Computed values

Crystal & System & Functional & Remark & Binding energy (positive if bound) relative to 2 separate atoms of interstitial H 7.3 Å into the In0.5Ga0.5As (Fermi level at the VBM of In0.5Ga0.5As) [eV] & Binding energy (positive if bound) relative to 2 separate atoms of interstitial H 7.3 Å into the In0.5Ga0.5As (Fermi level at mid-gap of In0.5Ga0.5As) [eV] & Binding energy (positive if bound) relative to 2 separate atoms of interstitial H 7.3 Å into the In0.5Ga0.5As (Fermi level at the CBM of In0.5Ga0.5As) [eV] \\
\hline
an As vacancy with added 2 H near the interface of Al2O3 on cation-terminated In0.5Ga0.5As(001) & 2.0 Å into the In0.5Ga0.5As from interface 1, the upper cation-terminated (001) face of In0.5Ga0.5As against Al2O3 & r2SCAN meta-GGA & one site in one model; includes a wider rearrangement of the stack; not checked against measurements & 1.60 & 1.79 & 1.99 \\